When a Si(N) center in Ta3N5 (space group Cmcm) (8f site, CN = 4 (Ta), mean bond length 2.12 Å, elemental-referenced Δμ_Si = -1.62 eV and Δμ_N = -1.02 eV) is calculated with r2SCAN with HSE06 band edges (remark: a lower state may be missing; an unsure finite-size correction; not checked against measurements), the energy of formation for net charge +7 with the electron chemical potential at the VBM is -7.75 eV and the E_form (E_F at midgap) is 0.20 eV. When Sr on Mo's site in 2H-MoS2 (space group P63/mmc) (in the growth that favours it most, with chemical potentials relative to the elements of -4.94 eV for Sr and -2.97 eV for Mo) is calculated with r2SCAN+rVV10 with HSE06 band edges (remark: a lower state may be missing; not checked against measurements), the energy of formation for net charge -1 with the electron chemical potential at the VBM is 7.11 eV, the energy of formation for net charge -2 with the electron chemical potential at the VBM is 8.04 eV and the E_form (E_F at midgap) is 6.37 eV. We ran r2SCAN with HSE06 band edges on a Sb(Se) center in Zn4SeS3 (space group P-43m) (ordered alloy, at the chemical-potential limit that minimizes the defect formation energy, μ_Sb = -0.15 eV and μ_Se = -1.7 eV referenced to the elements) (remark: not checked against measurements) and found that its energy of formation for net charge +2 with the electron chemical potential at the VBM is 0.93 eV, its energy of formation for net charge +1 with the electron chemical potential at the VBM is 0.89 eV, its energy of formation for net charge -1 with the electron chemical potential at the VBM is 2.97 eV and its E_form (E_F at midgap) is 1.46 eV. We ran r2SCAN with HSE06 band edges on a Zr(Zn) center in wurtzite ZnO (at the chemical-potential limit giving the lowest formation energy, Δμ(Zr) = -4.68 eV, Δμ(Zn) = 0 eV (elemental references)) (remark: not checked against measurements) and found that its energy of formation for net charge +2 with the electron chemical potential at the VBM is -3.31 eV and its E_form (E_F at midgap) is -0.77 eV. We ran r2SCAN with HSE06 band edges on a Si(i) center in HfZrO4 (space group P21) (chemically ordered alloy, growth conditions giving the lowest formation energy, Δμ(Si) = -0.02 eV with respect to elemental Si) (remark: a lower state may be missing; not checked against measurements) and found that its energy of formation for net charge -3 with the electron chemical potential at the VBM is 21.09 eV. We ran r2SCAN+rVV10 with HSE06 band edges on a P(Al) center in In3AlAs4 (space group P-43m) (ordered alloy, at the chemical-potential limit that minimizes the defect formation energy, μ_P = -0.24 eV and μ_Al = -1.22 eV referenced to the elements) (remark: not checked against measurements) and found that its energy of formation for net charge +2 with the electron chemical potential at the VBM is 0.68 eV, its energy of formation for net charge +1 with the electron chemical potential at the VBM is 1.26 eV, its energy of formation for net charge 0 with the electron chemical potential at the VBM is 2.15 eV, its energy of formation for net charge -1 with the electron chemical potential at the VBM is 3.65 eV and its E_form (E_F at midgap) is 1.71 eV. We ran r2SCAN with HSE06 band edges on Be on Hf's site in HfO2 (space group Pca21) (in the growth that favours it most, with chemical potentials relative to the elements of -4.85 eV for Be and -9.15 eV for Hf) (remark: not checked against measurements) and found that its energy of formation for net charge 0 with the electron chemical potential at the VBM is 4.26 eV, its energy of formation for net charge -2 with the electron chemical potential at the VBM is 7.11 eV and its E_form (E_F at midgap) is 1.02 eV. We ran r2SCAN with HSE06 band edges on an As(i) center in yttrium aluminum garnet (Y3Al5O12) (at the chemical-potential limit giving the lowest formation energy, Δμ(As) = 0 eV (elemental reference)) (remark: a lower state may be missing; not checked against measurements) and found that its energy of formation for net charge +2 with the electron chemical potential at the VBM is 1.22 eV, its energy of formation for net charge +1 with the electron chemical potential at the VBM is 4.10 eV, its energy of formation for net charge -1 with the electron chemical potential at the VBM is 12.98 eV and its energy of formation for net charge -2 with the electron chemical potential at the VBM is 18.52 eV. When In on C's site in 4H-SiC (space group P63mc) (on the 2b site with 4 Si neighbours at a mean 1.88 Å, in the growth that favours it most, with chemical potentials relative to the elements of 0 eV for In and -0.59 eV for C) is calculated with r2SCAN with HSE06 band edges (remark: not converged with the cell's size; an unsure finite-size correction; not checked against measurements), the energy of formation for net charge +4 with the electron chemical potential at the VBM is 5.52 eV and the energy of formation for net charge +3 with the electron chemical potential at the VBM is 5.81 eV. When a P(i) center in ferroelectric LiNbO3 (at the chemical-potential limit giving the lowest formation energy, Δμ(P) = -0.66 eV (elemental reference)) is calculated with r2SCAN with HSE06 band edges (remark: a lower state may be missing; not checked against measurements), the energy of formation for net charge +4 with the electron chemical potential at the VBM is -11.41 eV and the energy of formation for net charge +3 with the electron chemical potential at the VBM is -9.21 eV. We ran r2SCAN with HSE06 band edges on As on O's site in ceria (CeO2) (space group Fm-3m) (in the growth that favours it most, with chemical potentials relative to the elements of 0 eV for As and -3.28 eV for O) (remark: a lower state may be missing; not checked against measurements) and found that its energy of formation for net charge +1 with the electron chemical potential at the VBM is 1.93 eV. When Ce at the Ge position in rutile GeO$_{2}$ (in the growth that favours it most, with chemical potentials relative to the elements of -8.97 eV for Ce and -3.25 eV for Ge) is calculated with r2SCAN with HSE06 band edges (remark: not checked against measurements), the energy of formation for net charge 0 with the electron chemical potential at the VBM is 3.63 eV, the energy of formation for net charge -1 with the electron chemical potential at the VBM is 7.91 eV and the E_form (E_F at midgap) is 3.63 eV. When a Pt(Si) center in diamond cubic Si (using elemental reference phases for the atomic chemical potentials) is calculated with HSE (remark: a hybrid suits this metal reservoir poorly; not checked against measurements), the energy of formation for net charge +1 with the electron chemical potential at the VBM is 0.14 eV and the energy of formation for net charge -1 with the electron chemical potential at the VBM is 1.37 eV. When a P(O) center in alpha-TeO2 (at the chemical-potential limit giving the lowest formation energy, Δμ(P) = -4.32 eV, Δμ(O) = -1.58 eV (elemental references)) is calculated with r2SCAN with HSE06 band edges (remark: not checked against measurements), the energy of formation for net charge +4 with the electron chemical potential at the VBM is -2.96 eV, the energy of formation for net charge +3 with the electron chemical potential at the VBM is -0.74 eV, the energy of formation for net charge +2 with the electron chemical potential at the VBM is 1.43 eV, the energy of formation for net charge 0 with the electron chemical potential at the VBM is 7.41 eV and the energy of formation for net charge -1 with the electron chemical potential at the VBM is 9.46 eV. When a Br(Ge) center in GeSi3 (space group P-4m2) (ordered alloy, at the chemical-potential limit that minimizes the defect formation energy, μ_Br = -1.15 eV and μ_Ge = 0 eV referenced to the elements) is calculated with r2SCAN with HSE06 band edges (remark: not checked against measurements), the energy of formation for net charge +1 with the electron chemical potential at the VBM is 3.65 eV, the energy of formation for net charge 0 with the electron chemical potential at the VBM is 4.37 eV, the energy of formation for net charge -1 with the electron chemical potential at the VBM is 5.60 eV and the E_form (E_F at midgap) is 4.11 eV. When a Ni(Si) center in zinc-blende GeSi (at the chemical-potential limit giving the lowest formation energy, Δμ(Ni) = -1.05 eV, Δμ(Si) = 0 eV (elemental references)) is calculated with r2SCAN with HSE06 band edges (remark: not checked against measurements), the energy of formation for net charge 0 with the electron chemical potential at the VBM is 2.67 eV, the energy of formation for net charge -1 with the electron chemical potential at the VBM is 3.24 eV, the energy of formation for net charge -2 with the electron chemical potential at the VBM is 4.29 eV and the E_form (E_F at midgap) is 2.67 eV. We ran r2SCAN+rVV10 with HSE06 band edges on interstitial Mo in zinc-blende InAs (space group F-43m) (in the growth that favours it most, with chemical potentials relative to the elements of -0.04 eV for Mo) (remark: a lower state may be missing; not checked against measurements) and found that its energy of formation for net charge +3 with the electron chemical potential at the VBM is 2.55 eV, its energy of formation for net charge +2 with the electron chemical potential at the VBM is 2.68 eV, its energy of formation for net charge +1 with the electron chemical potential at the VBM is 2.97 eV and its E_form (E_F at midgap) is 3.10 eV. We ran r2SCAN with HSE06 band edges on Ni on Zr's site in ZrO2 (space group Pca21) (in the growth that favours it most, with chemical potentials relative to the elements of -1.31 eV for Ni and -8.99 eV for Zr) (remark: an unsure finite-size correction; not checked against measurements) and found that its energy of formation for net charge -4 with the electron chemical potential at the VBM is 15.85 eV. We ran r2SCAN+rVV10 with HSE06 band edges on a Se(Te) center in trigonal Te (space group P3121) (at the chemical-potential limit giving the lowest formation energy, Δμ(Se) = -0.06 eV, Δμ(Te) = 0 eV (elemental references)) (remark: an unsure finite-size correction; the defect may not keep this charge in a larger cell; not checked against measurements) and found that its energy of formation for net charge -1 with the electron chemical potential at the VBM is 1.02 eV. We ran HSE on interstitial As in h-BN (space group P63/mmc) (with the pure elements as reservoirs) (remark: a lower state may be missing; not checked against measurements) and found that its energy of formation for net charge -1 with the electron chemical potential at the VBM is 9.40 eV and its energy of formation for net charge -2 with the electron chemical potential at the VBM is 14.39 eV. When a Pt(Si) center in alpha-Si3N4 (6c Wyckoff site, 4-fold coordinated by nitrogen at 1.74 Å on average, optimal growth conditions for incorporation, platinum and silicon chemical potentials of -0.36 and -1.6 eV relative to the pure elements) is calculated with r2SCAN with HSE06 band edges (remark: not checked against measurements), the energy of formation for net charge +2 with the electron chemical potential at the VBM is 5.02 eV, the energy of formation for net charge +1 with the electron chemical potential at the VBM is 5.61 eV, the energy of formation for net charge 0 with the electron chemical potential at the VBM is 7.17 eV, the energy of formation for net charge -1 with the electron chemical potential at the VBM is 9.84 eV, the energy of formation for net charge -2 with the electron chemical potential at the VBM is 13.63 eV and the E_form (E_F at midgap) is 6.77 eV. When a W(i) center in rhombohedral AlF3 (at the chemical-potential limit giving the lowest formation energy, Δμ(W) = 0 eV (elemental reference)) is calculated with r2SCAN with HSE06 band edges (remark: a lower state may be missing; not converged with the cell's size; not checked against measurements), the energy of formation for net charge 0 with the electron chemical potential at the VBM is 10.67 eV and the energy of formation for net charge -1 with the electron chemical potential at the VBM is 19.72 eV. When Hf on Ti's site in rhombohedral BaTiO3 (space group R3m) (in the growth that favours it most, with chemical potentials relative to the elements of -1.49 eV for Hf and -0.29 eV for Ti) is calculated with r2SCAN with HSE06 band edges (remark: not checked against measurements), the energy of formation for net charge 0 with the electron chemical potential at the VBM is 0.12 eV and the E_form (E_F at midgap) is 0.12 eV. We ran r2SCAN with HSE06 band edges on a Si(Al) center in rhombohedral LaAlO3 (space group R-3c) (at the chemical-potential limit giving the lowest formation energy, Δμ(Si) = 0 eV, Δμ(Al) = -1.27 eV (elemental references)) (remark: not checked against measurements) and found that its energy of formation for net charge +1 with the electron chemical potential at the VBM is -3.08 eV and its E_form (E_F at midgap) is -0.42 eV.